Simulation summary

Formula	Space group	Case	Functional	Remark	Surface energy γ [J/m2]
NbPdSi	P-62m	(10-10) surface, 9.2 Å film	mBEEF	doubtful: it includes the strain energy of another functional's geometry	2.0
NbMnRuIr	F-43m	(110) surface, 8.7 Å film	hybrid DFT (HSE06)	doubtful: it includes the strain energy of another functional's geometry	2.7